First-principles data

| compound | space group | theory | result |
|---|---|---|---|
| Au5ZnIn | Cmcm | HSE | calculated energy band gap 0.0 eV |
| Sr-La-Pd-In compound SrLaPd4In2 | #187 | r²SCAN | interband contribution to ε2 at 3 eV 7.8; interband contribution to ε2 at 5 eV 4.3 |
| manganese gold bromide MnAuBr6 | #12 | r2SCAN+U+rVV10 shifted to the HSE06 gap | calculated energy difference ΔE (absorption onset minus band gap) 0.18 eV; optical absorption edge at 10 μm⁻¹ (direct transitions only) 1.66 eV; ideal solar cell efficiency for a 0.5 μm thick absorber with direct absorption only 27.6 % |
| C15H15N3O5Zn | #2 | HSE | calculated minimum vertical gap between the valence and conduction bands 4.03 eV; calculated energy gap including spin-orbit interaction 4.00 eV |